Relaxed structures from a DFT study of Ti on In's site at the P core of the 30° Shockley partial in InP (F-43m)

They can include metastable forms and reference structures, such as a clean host or a free molecule. Learned potentials proposed many of the starting structures, and made any amorphous part.

The defect in the dipole's cell (In287P288Ti, net moment 1 μB), relaxed in r2SCAN:
576
Lattice="22.3452 -20.4671 0.9988 21.172 20.4671 -0.9253 0 0 16.707" pbc="T T T"
P 13.007 9.79 -0.405
In 27.549 7.216 -0.255
P 27.512 9.773 -0.255
In 15.436 10.632 -0.274
In 29.905 10.646 -0.341
P 17.896 6.389 -0.227
P 25.142 6.372 -0.195
In 20.315 7.228 -0.191
P 20.288 9.784 -0.205
In 22.702 10.628 -0.2
P 15.47 13.193 -0.247
P 22.706 13.186 -0.156
In 17.895 14.043 -0.168
In 25.11 14.04 -0.191
In 25.218 3.816 -0.135
P 17.977 16.6 -0.074
P 25.248 16.6 -0.076
In 15.859 0.442 0.031
In 22.939 0.412 0.023
In 20.402 17.469 -0.049
P 13.522 -0.479 0.134
In 27.997 -2.98 0.234
In 13.537 -3.034 0.29
P 30.531 -7.227 0.392
P 32.979 -3.74 0.369
In 11.172 -6.569 0.48
In 32.951 -6.319 0.484
P 11.214 -4.053 0.49
P 8.732 -7.279 0.621
Ti 6.357 -2.996 0.7
In 35.421 -2.926 0.851
P 6.403 -0.539 0.895
In 4.09 0.456 0.994
P 42.967 -0.44 1.106
In 40.572 0.424 1.171
P 35.622 -0.394 1.282
P 4.418 2.995 1.252
In 6.862 3.838 1.313
P 6.924 6.393 1.423
In 35.927 3.886 1.52
P 9.979 -0.635 1.618
P 35.969 6.438 1.559
In 9.362 7.209 1.617
P 11.892 2.92 1.719
P 33.522 3.129 1.691
In 31.144 7.288 1.703
P 31.127 9.836 1.73
In 11.797 10.676 1.665
In 14.301 3.827 1.843
P 14.244 6.383 1.763
P 28.762 6.385 1.828
P 16.655 9.787 1.825
In 26.31 10.62 1.841
In 28.826 3.824 1.889
P 21.523 6.375 1.904
In 16.669 7.229 1.852
In 23.935 7.219 1.894
P 23.902 9.775 1.886
In 19.076 10.633 1.883
P 19.096 13.191 1.923
P 26.3 13.174 1.882
In 21.51 14.044 1.94
P 31.265 -0.453 1.979
P 19.182 2.974 1.953
P 26.427 2.968 1.957
In 21.595 3.82 1.968
P 21.582 16.602 2.034
In 23.995 17.467 2.003
P 24.174 -0.443 2.109
In 12.246 0.408 2.138
In 19.344 0.425 2.132
In 26.575 0.413 2.071
P 16.943 -0.427 2.183
P 19.533 -17.483 2.3
In 21.939 -16.62 2.253
P 22.007 -14.062 2.337
In 24.423 -13.212 2.343
In 21.994 -6.393 2.338
P 21.926 -3.838 2.261
In 17.095 -2.981 2.296
In 24.341 -2.994 2.269
In 33.51 0.662 2.333
In 17.2 -13.193 2.398
P 24.446 -10.653 2.372
P 17.201 -10.638 2.426
In 19.609 -9.794 2.375
In 26.867 -9.807 2.417
P 19.582 -7.238 2.356
P 26.857 -7.248 2.384
In 14.748 -6.405 2.445
P 14.699 -3.847 2.403
P 29.234 -3.838 2.356
In 9.897 -3.105 2.441
In 31.655 -2.95 2.394
In 29.279 -6.395 2.46
P 31.729 -10.683 2.561
In 12.372 -9.819 2.566
P 12.352 -7.268 2.606
P 34.166 -7.216 2.6
In 7.517 -6.42 2.71
P 7.449 -3.857 2.69
In 36.601 -6.397 2.829
In 7.826 0.437 2.79
P 36.665 -3.838 2.921
In 39.113 -3.008 3.02
P 2.983 -0.438 3.1
P 39.374 -0.458 3.241
In 0.595 0.435 3.164
In 36.982 0.375 3.352
P 8.137 2.934 3.383
P 37.1 2.959 3.572
In 10.594 3.729 3.746
P 10.587 6.313 3.728
In 34.773 7.269 3.665
In 32.379 3.987 3.806
P 32.343 6.517 3.795
In 13.003 7.217 3.834
P 13.008 9.79 3.773
In 29.919 10.664 3.827
In 27.556 7.234 3.918
P 27.522 9.79 3.92
In 15.433 10.639 3.903
P 15.458 13.202 3.931
P 15.524 2.969 3.969
P 30.035 2.967 3.964
In 17.952 3.816 4.026
In 25.217 3.82 4.038
P 17.887 6.373 3.952
P 25.151 6.377 3.98
In 20.307 7.22 3.988
P 20.286 9.778 3.972
In 22.7 10.63 3.978
P 22.714 13.19 4.018
In 17.884 14.043 4.013
In 25.122 14.049 3.983
In 30.123 0.387 4.107
P 22.814 2.969 4.064
P 17.952 16.6 4.115
P 25.187 16.61 4.074
In 20.374 17.465 4.13
P 27.732 -0.452 4.197
P 20.58 -0.439 4.206
In 15.656 0.424 4.234
In 22.974 0.417 4.188
P 23.134 -17.474 4.339
In 25.556 -16.616 4.344
In 20.716 -2.991 4.344
In 18.319 -16.629 4.397
P 25.632 -14.058 4.435
In 20.797 -13.21 4.43
P 23.207 -7.244 4.435
In 18.375 -6.395 4.447
P 18.312 -3.841 4.376
P 25.563 -3.847 4.377
In 27.984 -2.995 4.419
P 13.216 -0.435 4.366
P 18.389 -14.065 4.474
In 28.055 -13.207 4.503
P 20.813 -10.649 4.462
P 28.093 -10.645 4.517
In 16 -9.799 4.525
In 23.227 -9.802 4.457
P 15.972 -7.247 4.516
In 25.628 -6.403 4.462
P 32.993 -3.728 4.543
In 13.444 -2.988 4.457
P 13.6 -10.655 4.621
In 30.521 -9.794 4.63
P 30.535 -7.221 4.568
In 11.101 -6.356 4.661
In 32.955 -6.311 4.659
P 11.013 -3.761 4.655
P 8.719 -7.246 4.788
In 6.427 -2.996 4.893
In 35.461 -2.968 5.022
P 6.745 -0.436 4.993
In 4.299 0.427 5.137
In 33.595 0.655 5.134
P 42.888 -0.442 5.294
In 40.497 0.428 5.374
P 4.448 2.982 5.417
P 35.842 -0.47 5.485
In 6.885 3.82 5.467
P 6.935 6.382 5.586
In 35.953 3.895 5.678
P 35.977 6.445 5.741
In 9.366 7.209 5.786
In 11.797 10.677 5.84
P 11.841 2.889 5.926
P 33.565 3.107 5.863
P 14.23 6.362 5.945
In 31.137 7.301 5.9
P 31.122 9.846 5.909
In 14.273 3.797 6.032
In 28.814 3.829 6.031
P 28.756 6.39 6.001
In 16.658 7.217 6.027
P 16.65 9.778 5.998
In 26.309 10.618 6.018
P 19.189 2.974 6.127
P 26.417 2.968 6.131
In 21.601 3.819 6.144
P 21.526 6.374 6.08
In 23.938 7.218 6.068
P 23.901 9.774 6.061
In 19.072 10.626 6.057
P 19.095 13.185 6.095
P 26.296 13.172 6.062
In 21.509 14.043 6.111
P 31.471 -0.381 6.182
P 21.575 16.602 6.201
In 23.982 17.479 6.167
P 16.964 -0.437 6.278
P 24.147 -0.447 6.301
In 19.36 0.423 6.267
In 26.538 0.414 6.272
In 21.924 -16.616 6.432
P 21.922 -3.84 6.447
In 17.086 -2.99 6.446
P 19.515 -17.48 6.477
P 22.002 -14.057 6.514
In 24.416 -13.201 6.52
P 24.447 -10.643 6.548
P 19.579 -7.237 6.541
In 21.992 -6.395 6.52
P 14.689 -3.856 6.518
P 29.261 -3.815 6.53
In 24.336 -2.997 6.451
In 17.207 -13.189 6.575
P 17.202 -10.634 6.61
In 19.61 -9.793 6.556
In 26.87 -9.796 6.597
P 26.867 -7.236 6.562
In 14.75 -6.411 6.599
In 29.292 -6.377 6.636
In 31.685 -2.906 6.57
In 12.1 0.405 6.561
P 31.731 -10.684 6.736
In 12.371 -9.822 6.699
P 12.35 -7.272 6.688
P 34.163 -7.216 6.777
In 7.521 -6.448 6.905
In 9.915 -3.099 6.905
In 36.598 -6.4 7.019
P 7.518 -3.901 6.99
P 36.652 -3.843 7.129
In 39.092 -2.993 7.21
P 3.01 -0.426 7.192
In 7.68 0.45 7.228
In 0.613 0.436 7.282
P 39.315 -0.441 7.464
In 36.922 0.453 7.607
P 8.092 2.968 7.583
P 9.93 -0.627 7.738
P 37.101 3.009 7.762
In 34.76 7.283 7.84
In 10.561 3.748 7.942
P 10.576 6.326 7.907
P 13.007 9.792 7.948
In 32.365 3.906 7.954
P 32.35 6.462 7.962
In 12.998 7.22 8.011
In 29.905 10.644 8.012
P 15.555 2.977 8.142
P 29.999 3.001 8.13
P 17.895 6.388 8.127
In 27.549 7.216 8.098
P 20.285 9.782 8.149
P 27.512 9.773 8.098
In 15.436 10.633 8.08
P 15.468 13.194 8.107
In 30.179 0.453 8.212
P 22.81 2.965 8.244
In 17.968 3.836 8.197
In 25.217 3.816 8.219
P 25.142 6.371 8.159
In 20.314 7.226 8.163
In 22.698 10.627 8.153
P 22.699 13.184 8.195
In 17.893 14.043 8.186
In 25.104 14.035 8.159
P 25.131 16.59 8.248
P 27.784 -0.435 8.344
P 17.968 16.6 8.282
In 20.39 17.47 8.306
P 20.532 -0.434 8.391
In 15.858 0.443 8.385
In 22.938 0.412 8.376
P 23.14 -17.474 8.505
In 25.562 -16.614 8.503
In 20.695 -2.987 8.52
P 13.521 -0.479 8.489
In 18.331 -16.619 8.584
P 25.634 -14.057 8.601
In 20.801 -13.205 8.611
P 20.819 -10.647 8.64
In 23.233 -9.799 8.636
P 23.215 -7.241 8.611
In 18.359 -6.39 8.625
In 25.634 -6.395 8.638
P 18.285 -3.833 8.551
P 25.576 -3.839 8.552
In 13.543 -3.035 8.639
In 27.997 -2.98 8.588
P 18.394 -14.058 8.654
In 28.062 -13.22 8.67
P 28.093 -10.655 8.692
In 15.982 -9.794 8.702
P 15.949 -7.236 8.695
P 30.531 -7.226 8.745
P 32.981 -3.739 8.724
P 13.571 -10.626 8.797
In 30.519 -9.799 8.805
In 11.173 -6.567 8.833
In 32.952 -6.319 8.838
P 11.221 -4.051 8.833
P 8.734 -7.281 8.972
In 6.344 -3.003 9.091
In 35.423 -2.926 9.206
P 6.396 -0.44 9.228
In 4.062 0.469 9.351
P 42.967 -0.439 9.459
In 40.571 0.425 9.525
P 35.623 -0.394 9.636
P 4.409 3.004 9.603
In 6.86 3.835 9.663
P 6.923 6.391 9.777
In 35.927 3.887 9.873
P 35.969 6.439 9.911
P 9.977 -0.638 9.981
P 33.522 3.129 10.043
In 9.361 7.209 9.971
In 11.797 10.676 10.019
P 11.893 2.923 10.071
P 14.245 6.385 10.117
In 31.144 7.29 10.058
P 31.126 9.839 10.087
In 14.303 3.828 10.197
In 28.826 3.825 10.242
P 28.762 6.386 10.182
In 16.67 7.23 10.205
In 23.937 7.221 10.248
P 16.655 9.787 10.179
P 23.904 9.778 10.238
In 19.076 10.633 10.236
In 26.312 10.625 10.193
P 26.306 13.181 10.231
P 31.265 -0.453 10.333
P 19.182 2.975 10.307
P 26.427 2.968 10.311
In 21.596 3.821 10.322
P 21.524 6.376 10.258
P 19.094 13.191 10.277
In 21.509 14.044 10.294
In 26.575 0.414 10.424
P 21.572 16.601 10.39
In 23.981 17.467 10.365
P 16.944 -0.427 10.535
P 24.174 -0.443 10.462
In 12.245 0.411 10.492
In 19.345 0.426 10.486
In 21.938 -16.619 10.607
P 21.924 -3.838 10.613
In 17.098 -2.981 10.648
In 24.339 -2.994 10.622
P 19.531 -17.482 10.654
P 22.007 -14.061 10.691
In 24.423 -13.211 10.697
P 24.446 -10.652 10.726
In 19.609 -9.794 10.728
P 19.58 -7.237 10.708
P 26.857 -7.248 10.739
In 21.993 -6.393 10.691
P 29.234 -3.838 10.71
In 31.655 -2.95 10.748
In 33.51 0.662 10.686
In 17.2 -13.193 10.751
P 17.2 -10.637 10.778
In 26.867 -9.807 10.772
In 14.749 -6.404 10.798
In 29.28 -6.395 10.814
P 14.704 -3.847 10.755
In 9.963 -3.104 10.821
P 31.729 -10.683 10.916
In 12.372 -9.818 10.919
P 12.353 -7.267 10.958
P 34.166 -7.216 10.955
In 7.531 -6.434 11.07
P 7.561 -3.883 11.128
In 36.602 -6.396 11.184
In 7.828 0.429 11.159
P 36.668 -3.837 11.278
In 39.117 -3.008 11.382
P 2.977 -0.44 11.458
In 0.589 0.435 11.52
P 39.375 -0.458 11.596
In 36.983 0.374 11.706
P 8.137 2.929 11.734
P 37.1 2.96 11.926
In 34.773 7.268 12.018
In 10.594 3.728 12.098
P 10.586 6.312 12.082
P 32.343 6.516 12.149
P 13.008 9.79 12.127
In 32.379 3.987 12.16
In 13.002 7.217 12.188
In 29.922 10.664 12.189
P 15.525 2.972 12.323
P 30.036 2.967 12.318
P 17.888 6.375 12.306
P 25.151 6.379 12.333
In 20.308 7.222 12.341
In 27.556 7.236 12.271
P 20.288 9.78 12.325
P 27.524 9.793 12.273
In 15.434 10.64 12.257
In 22.702 10.632 12.33
P 15.46 13.203 12.285
In 25.127 14.048 12.335
P 22.814 2.97 12.417
In 17.953 3.818 12.38
In 25.218 3.821 12.391
P 22.718 13.191 12.37
In 17.887 14.044 12.368
P 25.2 16.609 12.42
In 22.975 0.418 12.541
In 30.123 0.387 12.46
P 17.964 16.601 12.477
In 20.391 17.463 12.498
P 27.732 -0.452 12.551
P 20.581 -0.438 12.559
In 15.66 0.427 12.587
P 23.133 -17.475 12.693
In 25.553 -16.613 12.699
P 18.313 -3.84 12.73
P 25.562 -3.847 12.73
In 20.717 -2.99 12.698
P 13.221 -0.434 12.718
In 18.319 -16.629 12.752
P 18.389 -14.065 12.827
P 25.631 -14.057 12.791
In 20.797 -13.21 12.785
P 20.812 -10.649 12.816
In 23.227 -9.802 12.811
P 23.207 -7.244 12.788
In 18.376 -6.395 12.8
In 25.627 -6.402 12.815
In 13.474 -2.985 12.824
In 27.983 -2.995 12.772
In 28.056 -13.211 12.859
P 28.093 -10.649 12.872
In 16 -9.799 12.878
P 15.972 -7.247 12.869
P 30.535 -7.222 12.922
P 32.993 -3.728 12.897
P 13.6 -10.655 12.974
In 30.52 -9.795 12.984
In 11.113 -6.358 13.022
In 32.955 -6.311 13.014
P 11.057 -3.767 13.032
P 8.728 -7.246 13.155
In 6.445 -3.008 13.269
In 35.461 -2.969 13.376
P 6.74 -0.445 13.35
In 4.297 0.422 13.492
In 33.595 0.654 13.486
P 42.889 -0.443 13.653
In 40.498 0.427 13.73
P 35.842 -0.47 13.839
P 4.447 2.977 13.769
In 6.885 3.808 13.823
P 6.936 6.372 13.941
In 35.953 3.895 14.032
P 35.977 6.445 14.094
In 9.365 7.206 14.141
P 33.565 3.106 14.217
In 11.796 10.676 14.194
P 11.84 2.891 14.279
P 14.231 6.363 14.299
In 31.138 7.299 14.255
P 31.126 9.843 14.267
In 14.273 3.799 14.386
In 28.814 3.83 14.384
P 21.528 6.376 14.433
P 28.756 6.39 14.354
In 16.659 7.219 14.38
In 23.939 7.22 14.421
P 16.652 9.78 14.352
P 23.905 9.777 14.415
In 19.075 10.629 14.411
In 26.312 10.623 14.371
P 19.102 13.188 14.449
P 26.301 13.177 14.416
P 31.471 -0.381 14.535
P 19.19 2.975 14.48
P 26.417 2.969 14.484
In 21.603 3.821 14.498
In 21.518 14.045 14.466
In 24.038 17.471 14.544
P 16.968 -0.436 14.632
In 19.362 0.425 14.62
In 26.538 0.414 14.625
P 21.616 16.604 14.567
P 24.147 -0.447 14.655
P 19.516 -17.481 14.831
In 21.925 -16.617 14.787
P 21.922 -3.84 14.801
In 17.097 -2.989 14.806
In 24.336 -2.996 14.805
P 22.001 -14.059 14.868
In 17.207 -13.189 14.929
In 24.416 -13.202 14.876
P 24.447 -10.644 14.902
In 19.61 -9.793 14.91
P 19.579 -7.237 14.894
P 26.866 -7.237 14.915
In 21.992 -6.395 14.873
P 14.703 -3.856 14.886
P 29.26 -3.815 14.883
In 31.683 -2.906 14.923
In 12.104 0.407 14.911
P 17.202 -10.635 14.964
In 26.869 -9.797 14.951
P 12.357 -7.276 15.048
In 14.755 -6.412 14.956
In 29.291 -6.378 14.99
P 31.73 -10.686 15.09
In 12.374 -9.825 15.055
P 34.163 -7.217 15.131
In 7.524 -6.433 15.264
In 9.92 -3.107 15.259
In 36.598 -6.4 15.373
P 7.503 -3.871 15.407
P 36.653 -3.843 15.483
In 39.093 -2.993 15.565
P 3.014 -0.431 15.551
In 0.617 0.433 15.639
In 7.67 0.424 15.599
P 39.314 -0.441 15.819
P 8.083 2.948 15.944
In 36.921 0.454 15.961
P 9.937 -0.628 16.084
P 37.101 3.009 16.116
In 34.761 7.281 16.194
In 10.556 3.737 16.298
In 32.365 3.904 16.308
P 10.573 6.318 16.261
P 32.351 6.459 16.315
In 12.995 7.216 16.364
P 15.555 2.976 16.495
P 29.999 3.001 16.483
In 30.178 0.453 16.565
P 22.811 2.966 16.598
In 17.968 3.837 16.551
P 20.533 -0.434 16.746
P 27.784 -0.435 16.697
P 23.143 -17.477 16.859
In 18.332 -16.619 16.937
In 25.567 -16.621 16.86
P 18.29 -3.833 16.911
P 25.576 -3.839 16.905
In 20.699 -2.986 16.876
P 18.393 -14.058 17.007
P 25.635 -14.062 16.956
In 20.8 -13.206 16.965
In 28.062 -13.222 17.022
P 28.093 -10.657 17.045
P 20.819 -10.647 16.993
In 23.232 -9.799 16.99
P 23.215 -7.241 16.965
In 18.361 -6.39 16.98
In 25.634 -6.395 16.991
In 15.984 -9.795 17.057
P 15.953 -7.237 17.051
P 13.573 -10.628 17.152
In 30.519 -9.801 17.158
